Task: estimate the rVV10 result for a 2D sheet of monoclinic Bi2In2Sb2Te9 (C2/m) (N = 2 layers).
Answer: energy of cleavage 0.45 J/m²

Q: What does DFT (PBEsol) give for a substitutional Sn impurity at the P site (site 3 of 5) in triclinic ordered In0.75Al0.25P0.625As0.375 (P1) (site fraction 1/10) (remark: doubtful)?
A: The total spin magnetic moment of the cell is 0.224 μB and the highest spin moment of any atom is 0.032 μB.

Q: What does r2SCAN+D3(BJ) give for the (110) surface of cubic Fr3IrF6 (Fm-3m) (10.2-Å-thick slab)?
A: The surface energy σ is 0.35 J/m².

Task: estimate the TASK result for a substitutional Lu impurity at the Y site in orthorhombic Y2FePt3Si4 (C222) (site fraction 1/6).
Answer: DOS near EF (about ±0.4 eV) 0.341 states/eV per atom

Q: What does WC give for orthorhombic Sr5Cu3 (Fmmm)?
A: The DOS near EF (about ±0.4 eV) is 0.671 states/eV per atom.

Task: estimate the PET-OMAD-S (machine-learned potential) result for orthorhombic Zr4VMo5Ir2 (Amm2).
Answer: incompressibility 190 GPa

Q: What does r2SCAN+D3(BJ)-ATM give for a substitutional Sn impurity at the P site in tetragonal ordered AlP0.25As0.75 (P-4m2) (site fraction 1/4)?
A: The theoretical width of the largest electronic gap close to EF is 1.063 eV and the theoretical energy of the lowest unoccupied state relative to the highest occupied state is 0.000 eV.

Q: What does hybrid DFT (HSE06) give for a neutral Te vacancy (site 1 of 3) in monoclinic TaW3S5Te3 (Pm) (relative to the pure elements, supercell of 24 atoms) (remark: doubtful: it includes the strain energy of another functional's geometry)?
A: The formation energy E_f is 2.42 eV.

Task: estimate the DFT (PBEsol) result for tetragonal Ir4Pt2AlCo5 (I4/mmm) (remark: doubtful).
Answer: ΔE_mix vs. P4/mmm Ir2PtAl3 and P4/mmm Ir2PtCo3 35.77 meV/atom, Voigt-Reuss-Hill Poisson ratio ν_VRH 0.277, speed of sound (longitudinal, polycrystalline) 5.259 km/s, aggregate shear-wave velocity VS 2.919 km/s and Debye temperature derived from elastic moduli 414.9 K

Q: What does DFT (PBEsol) give for the (11-20) surface of rhombohedral Zr3C (R-3m) (8.1-Å-thick slab)?
A: The surface energy σ is 2.18 J/m².

Task: estimate the DFT (r2SCAN) result for Cu4BeZnGe2Se6Te2 (Pm).
Answer: D_calc 5.585 g/cm^3, ⟨dNN⟩ 2.392 angstrom, cell parameter a 6.946 angstrom, lattice constant b 7.877 angstrom, unit cell dimension c 6.965 angstrom and β (conventional cell) 110.2 °

Q: What does MS2 give for cubic MgYCu2 (Fm-3m) (remark: doubtful: the k-mesh, or the interpolation on it, may be too coarse)?
A: The DOS near EF (about ±0.4 eV) is 0.674 states/eV per atom.

Q: What does PET-OMAD-S+D3(BJ) (machine-learned potential) give for Bi2STeCl2 (Cm)?
A: The volume is 28.0 Å³/atom.

Task: estimate the DFT (PBEsol) result for the (11-20) surface of Sc2Te3 (R-3) (10.6 Å film).
Answer: theoretical lowest direct band-gap energy E_dir 0.408 eV

Q: What does DFT (r2SCAN) give for the (11-20) surface of hexagonal CaHg2 (P6/mmm) (4.9-Å-thick slab)?
A: The surface energy σ is 0.70 J/m².

Task: estimate the HLE17 result for a sheet of GeTe (P212121) (1 layer).
Answer: valence band maximum below the vacuum level 5.90 eV